Computed values

Formula & Space group & Case & Theory & Remark & Formation energy [eV] \\
\hline
Cu₄SbAs & P4mm, tetragonal & neutral Sb monovacancy (V_Sb), 24-atom supercell, referenced to the pure elements & AM05 & doubtful: it includes the strain energy of another functional's geometry & 2.1 \\
Ga₂BiSe₄ & P4/nnc, tetragonal & neutral Bi monovacancy (V_Bi), 28-atom supercell, referenced to the pure elements & PET-OMat-S (machine-learned potential) & doubtful & 1.8 \\
TiTaSi₄ & Amm2, orthorhombic & neutral Si monovacancy (V_Si) (site 2 of 4), 30-atom supercell, referenced to the pure elements & PET-MAD-S 1.6 (machine-learned potential) & - & 0.0 \\
Hf₄CN₃ & Cmmm, orthorhombic & neutral N monovacancy (V_N) (site 1 of 2), 32-atom supercell, referenced to the pure elements & rev-vdW-DF2 & doubtful: it includes the strain energy of another functional's geometry & 3.6 \\
In₂Al₃As₂Sb₃ & Cm, monoclinic & neutral As-on-In antisite defect (As_In) (next to 4 Sb), 30-atom supercell, referenced to the pure elements & r²SCAN+D3(BJ) & doubtful: it includes the strain energy of another functional's geometry & 1.5 \\
ZrSeTe & P3m1, trigonal & neutral Se monovacancy (V_Se), 27-atom supercell, referenced to the pure elements & PBE+D3(BJ) & - & 3.5 \\
SnSi₇C₆Ge₂ & Pm, monoclinic & neutral C monovacancy (V_C) (site 5 of 6), 32-atom supercell, referenced to the pure elements & GGA-PBEsol & - & 1.9 \\
Y₃Ti₃Al₂C₂ & P4mm, tetragonal & neutral Ti self-interstitial (Tiᵢ), 30-atom supercell, referenced to the pure elements & r2SCAN meta-GGA & - & 1.1 \\